DFT results

At the SevenNet-l3i5 (machine-learned potential) level, a neutral Si self-interstitial in Sc₈Si₃Te₄Se (R3̄m) (32-atom supercell, elemental reference states) shows a defect formation enthalpy ΔHf of 1.28 eV.

According to SOGGA, a neutral Ag vacancy (site 3 of 7) in AuAg14Zn (Amm2) (32-atom cell, from the pure elements) (remark: doubtful: it includes the strain energy of another functional's geometry) has a defect formation enthalpy ΔHf of 1.17 eV.

According to SevenNet-0 (machine-learned potential), a neutral La-on-Au antisite in AlAuLa (Imm2) (24-atom supercell, elemental reference states) has a defect formation enthalpy ΔHf of 2.09 eV.

According to DFT-PBEsol, a neutral W vacancy (next to 8 W) in W₃V (Fm3̄m) (W-rich limit, 32-atom supercell) has a defect formation enthalpy ΔHf of 4.46 eV.

According to DFT-r2SCAN, a neutral Hf vacancy (site 3 of 3) in TiNb₃Hf₃C₇ (Cm) (42-atom supercell, elemental reference states) has a defect formation enthalpy ΔHf of 7.99 eV.

According to DFT-HSE06, a neutral Ti vacancy in AlRu₄Nb₂Ti (R3̄m) (32-atom supercell, elemental reference states) (remark: doubtful: it includes the strain energy of another functional's geometry) has a defect formation enthalpy ΔHf of 2.44 eV.

According to DFT-r2SCAN, a neutral Sn self-interstitial in SnZn₈Au₆ (R3̄) (30-atom supercell, elemental reference states) has a defect formation enthalpy ΔHf of 0.74 eV.

At the BLYP level, a neutral Au-on-Mg antisite (site 1 of 2) in InAu₁₂Mg₃ (P4/mmm) (32-atom supercell, elemental reference states) (remark: doubtful: it includes the strain energy of another functional's geometry) shows a defect formation enthalpy ΔHf of 1.87 eV.

At the DFT-HSE06 level, neutral B at an interstitial site in In₃Hf₅ (Cmmm) (Hf-rich limit, 32-atom supercell) (remark: doubtful: it includes the strain energy of another functional's geometry) shows a defect formation enthalpy ΔHf of -0.71 eV.

At the r²SCAN+D3(BJ) level, a neutral O vacancy in Ga₂Ti₆O (Fm3̄m) (36-atom supercell, elemental reference states) shows a defect formation enthalpy ΔHf of 6.17 eV.

At the DFT-HSE06 level, a neutral Al vacancy (site 4 of 4) in Al₇Ti (C2/m) (Al-rich limit, 32-atom supercell) (remark: doubtful: it includes the strain energy of another functional's geometry) shows a defect formation enthalpy ΔHf of 1.70 eV.

At the r²SCAN+rVV10 level, a neutral Cu vacancy in NiCoCuO₄ (Imma) (28-atom supercell, elemental reference states) (remark: doubtful: it includes the strain energy of another functional's geometry) shows a defect formation enthalpy ΔHf of 2.03 eV.

At the r²SCAN+D3(BJ) level, a neutral P-on-N antisite (site 5 of 7) in Ga6Al2N7P (P3m1) (48-atom cell, from the pure elements) (remark: doubtful: it includes the strain energy of another functional's geometry) shows a defect formation enthalpy ΔHf of 2.31 eV.

At the DFT-r2SCAN level, neutral H at an interstitial site in Cr₄W (I4/m) (W-rich limit, 25-atom supercell) shows a defect formation enthalpy ΔHf of 0.42 eV.

According to PET-MAD-S 1.6 (machine-learned potential), a neutral Cu-on-Ag antisite (site 3 of 3) in CuAg₆ (I4/mmm) (Cu-rich limit, 35-atom supercell) has a defect formation enthalpy ΔHf of 0.26 eV.

According to DFT-PBEsol, a neutral B vacancy in Ag₂BaBSe₄ (I4̄2m) (32-atom supercell, elemental reference states) has a defect formation enthalpy ΔHf of 2.14 eV.

At the PET-MAD-S 1.6 (machine-learned potential) level, a neutral Pd vacancy in Au₃Pd₂La₂ (C2/m) (28-atom supercell, elemental reference states) shows a defect formation enthalpy ΔHf of 0.97 eV.

According to OFR2, a neutral Te vacancy (next to 1 Cd, 2 Mg and 1 Zn) in ZnCdMg₂Te₄ (Amm2) (48-atom supercell, elemental reference states) (remark: doubtful: it includes the strain energy of another functional's geometry) has a defect formation enthalpy ΔHf of 3.11 eV.

According to DFT-PBEsol, a neutral B vacancy in IrB (P63/mmc) (32-atom cell, Ir-rich) has a defect formation enthalpy ΔHf of 0.32 eV.

According to HSE06+D3(BJ), a neutral S interstitial in HfSTe (P21/m) (24-atom cell, from the pure elements) (remark: doubtful: it includes the strain energy of another functional's geometry) has a defect formation enthalpy ΔHf of 0.50 eV.

At the N12 level, a neutral Rb vacancy (next to 4 As, 2 Cs, 4 Cu and 5 Rb) in Cu₂Rb₃CsAs₂ (Pm) (32-atom supercell, elemental reference states) (remark: doubtful: it includes the strain energy of another functional's geometry) shows a defect formation enthalpy ΔHf of 0.61 eV.

According to r²SCAN+SOC, a neutral Mg-on-Al antisite in AlAgAu₄Mg₂ (R3̄m) (32-atom supercell, elemental reference states) (remark: doubtful: it includes the strain energy of another functional's geometry) has a defect formation enthalpy ΔHf of -0.31 eV.

At the DFT-PBEsol level, a neutral Ti vacancy (site 3 of 3) in VTi₃Si₂Ge₂ (Pmmm) (32-atom supercell, elemental reference states) shows a defect formation enthalpy ΔHf of 2.10 eV.

At the N12 level, a neutral Sb-on-P antisite (site 3 of 4) in In₈P₄As₃Sb (P3m1) (48-atom supercell, elemental reference states) (remark: doubtful: it includes the strain energy of another functional's geometry) shows a defect formation enthalpy ΔHf of 0.21 eV.